Calculations on the Al_Hf–V_O defect pair at a 90° head-to-tail domain wall on the (011) plane of ferroelectric Hf0.5Zr0.5O2 (Pca21) (a twin that exchanges b and c, by the operation (a,c,b), cations ordered in planes that alternate along a, charge +1, defect at (0, 0, 0) and (0.25, -0.25, -0.25) of the non-polar parent's cell, 3-fold O site, one defect per 75 Å² of wall) with PBEsol on r2SCAN+rVV10 geometries (remark: not checked against measurements; the periodic cell distorts the wall's potential step; uncorrected for its images' field, which can attract the wall) yield a magnitude of the defect energy difference between the two domains of 0.000 eV.